Calculated properties

- an adlayer of atomic P on Al/Rh-terminated RhAl(110), 1.01 nm² cell: r2SCAN+rVV10//rev-vdW-DF2 (remark: not checked against measurements) average formation energy per adsorbate with respect to PH₃ and H₂ gases, 13.8 adsorbates/nm² -0.65 eV, average formation energy per adsorbate with respect to PH₃ and H₂ gases, 14.8 adsorbates/nm² -0.57 eV, average formation energy per adsorbate with respect to PH₃ and H₂ gases, 15.8 adsorbates/nm² -0.49 eV
- BH adlayer on the Ni(111) surface, 0.85 nm² cell: RPBE//rev-vdW-DF2 (remark: not checked against measurements) average formation energy per adsorbate with respect to BH₃ and H₂ gases, 18.9 adsorbates/nm² -0.96 eV, average formation energy per adsorbate with respect to BH₃ and H₂ gases, 21.2 adsorbates/nm² -0.86 eV
- an adlayer of atomic Cl on Ir(111), 1.03 nm² cell: r2SCAN+rVV10//rev-vdW-DF2 mean formation energy per adsorbate at 9.7 per nm², against Cl₂(g) -1.69 eV, mean formation energy per adsorbate at 10.7 per nm², against Cl₂(g) -1.57 eV, mean formation energy per adsorbate at 11.6 per nm², against Cl₂(g) -1.45 eV, mean formation energy per adsorbate at 15.5 per nm², against Cl₂(g) -0.89 eV
- atomic carbon adsorbed as a layer on Si-terminated tetragonal MoSi₂(112), 1.24 nm² cell: r2SCAN+rVV10//rev-vdW-DF2 (remark: not checked against measurements; the surface itself rearranges; may be far too high, as forms that rebuild the surface were set aside) average formation energy per adsorbate with respect to CH₄ and H₂ gases, 7.3 adsorbates/nm² 2.55 eV, average formation energy per adsorbate with respect to CH₄ and H₂ gases, 8.9 adsorbates/nm² 2.58 eV
- CH adlayer on the Cu(111) surface, 0.9 nm² cell: r2SCAN+rVV10//rev-vdW-DF2 average formation energy per adsorbate with respect to CH₄ and H₂ gases, 1.1 adsorbates/nm² 2.43 eV, average formation energy per adsorbate with respect to CH₄ and H₂ gases, 4.4 adsorbates/nm² 2.35 eV
- an adlayer of SiH on Si-terminated tetragonal WSi2(112), 1.24 nm² cell: optB88-vdW//rev-vdW-DF2 (remark: not checked against measurements; the surface itself rearranges; lies above a mixture of thinner and denser layers in rev-vdW-DF2; may be far too high, as forms that rebuild the surface were set aside) average formation energy per adsorbate with respect to SiH₄ and H₂ gases, 7.2 adsorbates/nm² -0.17 eV
- adlayer of atomic Mo on Mo(110), 1.12 nm² cell: r2SCAN+rVV10//rev-vdW-DF2 (remark: not checked against measurements) adlayer formation energy per adsorbate at 0.9/nm², with bulk Mo as the reference state 1.18 eV, adlayer formation energy per adsorbate at 14.3/nm², with bulk Mo as the reference state -0.02 eV
- NH₂ adlayer on the Ru(101̄5) surface, 1.35 nm² cell: r2SCAN+rVV10//rev-vdW-DF2 average formation energy per adsorbate with respect to NH₃ and H₂ gases, 0.7 adsorbates/nm² -1.37 eV, average formation energy per adsorbate with respect to NH₃ and H₂ gases, 3.0 adsorbates/nm² -1.33 eV, average formation energy per adsorbate with respect to NH₃ and H₂ gases, 5.9 adsorbates/nm² -1.05 eV, average formation energy per adsorbate with respect to NH₃ and H₂ gases, 8.9 adsorbates/nm² -0.83 eV, average formation energy per adsorbate with respect to NH₃ and H₂ gases, 10.3 adsorbates/nm² -0.70 eV, average formation energy per adsorbate with respect to NH₃ and H₂ gases, 11.8 adsorbates/nm² -0.55 eV